{"compound": "MgI₂", "system": "2D sheet, bilayer, parallel stacking, I over I", "method": "HSE", "ionization energy [eV]": 7.0}
{"compound": "BiSbSe₃", "system": "2D sheet, bilayer, one layer rotated by 180°, Se directly above Se", "method": "PBE+D4", "remark": "doubtful", "ionization energy [eV]": 5.4}
{"compound": "SnS₂", "system": "2D sheet", "method": "LDA", "ionization energy [eV]": 6.9}
{"compound": "InS", "system": "2D sheet", "method": "HSE", "ionization energy [eV]": 6.9}
{"compound": "PbI₂", "system": "2D sheet, bilayer, 180° twist, I above subsurface I", "method": "SCAN", "ionization energy [eV]": 6.6}
{"compound": "MoS₂", "system": "2D sheet, bilayer, one layer rotated by 180°, S directly above S", "method": "r²SCAN+rVV10", "ionization energy [eV]": 5.9}
{"compound": "InGaO₂", "system": "2D sheet, 2L, θ = 180°, O-over-hollow registry", "method": "optB88-vdW", "remark": "doubtful", "ionization energy [eV]": 7.7}
{"compound": "InGaS2", "system": "sheet, two layers, turned 180°, S over Ga", "method": "LDA", "remark": "doubtful", "ionization energy [eV]": 5.9}
{"compound": "Bi₂SeTe₂", "system": "2D sheet, bilayer, one layer rotated by 180°, Te directly above Te", "method": "r²SCAN", "ionization energy [eV]": 5.4}
{"compound": "WS2", "system": "sheet, two layers, parallel, S over a hollow", "method": "LDA", "remark": "doubtful", "ionization energy [eV]": 5.4}
{"compound": "MoSe₂", "system": "2D sheet, two stacked monolayers, same orientation, selenium over hollow sites", "method": "PBE+D3(BJ)", "remark": "doubtful", "ionization energy [eV]": 5.0}
{"compound": "GeSSe", "system": "2D sheet, two monolayers stacked with a 180° twist, sulfur above selenium", "method": "r²SCAN+D3(BJ)", "remark": "doubtful: the smearing may have much effect on the result", "ionization energy [eV]": 5.7}
{"compound": "PtSSe", "system": "2D sheet, bilayer, parallel stacking, S over S", "method": "r²SCAN", "remark": "doubtful", "ionization energy [eV]": 4.8}
{"compound": "SnZnSe₂", "system": "2D sheet, bilayer, parallel stacking, Se over Se", "method": "HSE03", "remark": "doubtful", "ionization energy [eV]": 6.6}
{"compound": "GeSb2Te4", "system": "sheet", "method": "HSEsol", "remark": "doubtful", "ionization energy [eV]": 4.8}
{"compound": "Sb₂SeTe₂", "system": "2D sheet, two monolayers stacked with a 180° twist, selenium above tellurium", "method": "PBE+D3(BJ)", "remark": "doubtful", "ionization energy [eV]": 4.4}
{"compound": "Ge₂Sb₂S₅", "system": "2D sheet, bilayer, one layer rotated by 180°, S directly above S", "method": "PBE0@PBE", "ionization energy [eV]": 5.9}
{"compound": "SnSSe", "system": "2D sheet, bilayer, parallel stacking, Se over Se", "method": "PBE+D3(BJ)", "remark": "doubtful", "ionization energy [eV]": 6.4}
{"compound": "MoTe₂", "system": "2D sheet, 2L, θ = 180°, Te-over-hollow registry", "method": "optB86b-vdW", "ionization energy [eV]": 5.1}
{"compound": "InGaSSe", "system": "2D sheet, bilayer, parallel stacking, Se over S", "method": "HSE06@PBE", "remark": "doubtful", "ionization energy [eV]": 6.4}
{"compound": "PtSeTe", "system": "sheet, two layers, turned 180°, Te over Te", "method": "GGA-PBE", "remark": "doubtful", "ionization energy [eV]": 5.1}
{"compound": "WTe₂", "system": "2D sheet", "method": "r²SCAN", "ionization energy [eV]": 4.8}
{"compound": "GeSc₂Se₂Te₂", "system": "2D sheet, two monolayers stacked with a 180° twist, selenium above tellurium", "method": "rev-vdW-DF2", "remark": "doubtful", "ionization energy [eV]": 5.4}
{"compound": "Al2SeS", "system": "sheet, two layers, turned 180°, Se over S", "method": "r²SCAN+D4", "ionization energy [eV]": 6.1}